First-principles data

(101)-oriented α-cristobalite SiO<sub>2</sub> with a single-silanol surface concentration of 4.9 × 10¹⁴ cm⁻², C atom (in C2H7OSi; bonded to 3 H and Si; one of 2 alike) of the adsorbed product of the step O-SiMe2(NMe2)* + H2O → O-SiMe2(OH)* + HNMe2 (earlier: SiMe2(NMe2)2 binds at O-H and loses NMe2 as HNMe2), coverage 0.61 per nm²
functional: HSE06 ΔSCF on r²SCAN+rVV10 geometries
remark: its lab check passed, but had no case like this; the product may have lower forms
C 1s BE (vs. E<sub>vac</sub> of the adsorbate-free surface, one-point calibration to experiment): 289.96 eV

adsorbate-free Mo(110), C atom (in C2H2; bonded to H and C, and to 3 Mo of the surface; one of 2 alike) of reacted C2H4 (split into C2H2 (on Mo) and 2 × H (on Mo)), coverage 0.89 per nm²
functional: r²SCAN ΔSCF on r²SCAN+rVV10 geometries
remark: other products may be lower
C 1s core-level binding energy (CLBE, Fermi-level reference, aligned to one measured peak): 283.63 eV

Ru(0001), with a quarter layer of O in hcp hollows (2×2), C atom (bonded to H and 2 C, and to O of the surface) of intact adsorbed benzaldehyde, coverage 0.99 per nm²
functional: r²SCAN ΔSCF on r²SCAN+rVV10 geometries
remark: its lab check passed, but had no case like this; a bond of the surface opens
C 1s core-level binding energy (CLBE, Fermi-level reference, aligned to one measured peak): 285.82 eV

hydroxylated α-Al<sub>2</sub>O<sub>3</sub>(0001) surface with 15.3 bridging OH groups per nm², C atom (in C4H10AlO; bonded to 3 H and C; one of 2 alike) of the adsorbed product of the step O-H* + AlMe2(OiPr) → O-AlMe(OiPr)* + CH4, coverage 0.73 per nm²
functional: PBEsol ΔSCF on r²SCAN+rVV10 geometries
remark: its lab check passed, but had no case like this; the product may have lower forms
C 1s BE (vs. E<sub>vac</sub> of the adsorbate-free surface, one-point calibration to experiment): 289.00 eV

Si<sub>0.5</sub>Ge<sub>0.5</sub>(100)-(2×1):H with one H per dimer atom, C atom (in C3H7O2; bonded to 2 H and 2 C) of reacted EtCOOH (turned into C3H7O2 (with H from the slab, on Si)), coverage 0.82 per nm²
functional: PBEsol ΔSCF on r²SCAN+rVV10 geometries
remark: one random arrangement of the alloy; other products may be lower
C 1s BE (vs. E<sub>vac</sub> of the adsorbate-free surface, one-point calibration to experiment): 289.90 eV

amorphous HfO<sub>2</sub> surface at a coverage of 6.7 OH per nm², C atom (bonded to 3 H and Si; one of 3 alike) of intact adsorbed trimethyl(pyrrolidino)silane, coverage 0.84 per nm²
functional: r²SCAN ΔSCF on r²SCAN+rVV10 geometries
remark: its lab check passed, but had no case like this; one small patch, and a learned potential made the glass
C 1s BE (vs. E<sub>vac</sub> of the adsorbate-free surface, one-point calibration to experiment): 289.06 eV

adsorbate-free Ir(111), C atom (bonded to 3 H and N; one of 8 alike) of intact adsorbed Ti(NMe2)4, coverage 0.98 per nm²
functional: r²SCAN ΔSCF on r²SCAN+rVV10 geometries
remark: its lab check passed, but had no case like this
C 1s core-level binding energy (CLBE, Fermi-level reference, aligned to one measured peak): 285.22 eV

β-Si<sub>3</sub>N<sub>4</sub> (0001) surface without adsorbates, C atom (bonded to 2 C and N) of intact adsorbed aniline, coverage 0.67 per nm²
functional: HSE06 ΔSCF on r²SCAN+rVV10 geometries
remark: its lab check passed, but had no case like this; the surface is metastable, as it has a lower form
C 1s BE (vs. E<sub>vac</sub> of the adsorbate-free surface, one-point calibration to experiment): 291.23 eV

OH/H-terminated Si(100)-(2×1) (one of each per dimer, all OH on the same side of the dimer row), C atom (bonded to 3 H and O; one of 4 alike) of intact adsorbed Hf(OMe)4, coverage 0.85 per nm²
functional: r²SCAN ΔSCF on r²SCAN+rVV10 geometries
remark: its lab check passed, but had no case like this
C 1s BE (vs. E<sub>vac</sub> of the adsorbate-free surface, one-point calibration to experiment): 290.84 eV

bare RuAl(110), C atom (bonded to H and 2 C, and to Ru and Al of the surface; one of 2 alike) of intact adsorbed (benzene)(1,3-cyclohexadiene)ruthenium, coverage 1.00 per nm²
functional: PBEsol ΔSCF on r²SCAN+rVV10 geometries
remark: its lab check passed, but had no case like this; partly dissociated, with a bond stretched by over 18%; at best metastable, as a reacted form is lower
C 1s core-level binding energy (CLBE, Fermi-level reference, aligned to one measured peak): 284.50 eV